Calculated properties

When an ordered monolayer of the thiol C18H38S (R-SH → RS* + ½ H2, R = octadecyl) on clean Mo(110) (3.58 molecules per nm², 1 per cell) is calculated with optB88-vdW on rev-vdW-DF2 geometries (remark: not checked against measurements), the average reaction energy per adsorbate (uncoated surface and gas as reference, negative = favourable) is -4.55 eV.

When an ordered monolayer of the thiol C2H6S (R-SH → RS* + ½ H2, R = ethyl) on clean Cu(100) (5.26 molecules per nm², 2 per cell) is calculated with optB88-vdW on rev-vdW-DF2 geometries (remark: not checked against measurements; without the metal adatoms that real thiolates bind), the average reaction energy per adsorbate (uncoated surface and gas as reference, negative = favourable) is -1.51 eV.